DFT results

Calculations on an O atom (bonded to 1 In, 1 Ga and 2 Zn; to 1 In, 1 Ga and 1 Zn without the defect; 2.81 Å from the defect) at interstitial H (charge -1; as a hydroxyl; nearest metals Ga at 2.4 Å, Zn at 2.6 Å, Ga at 2.6 Å, In at 2.7 Å and In at 2.9 Å) in InGaZnO4 (amorphous, quench rate = 3 K/ps) with HSE06 on r2SCAN geometries (remark: such values missed their lab check; a learned potential made the glass; metals trap two of the electrons, and in HSE06 such forms are almost never as stable as charge +1; includes a lasting rearrangement of the glass) yield an oxygen-17 quadrupolar coupling C_Q of 6.30 MHz.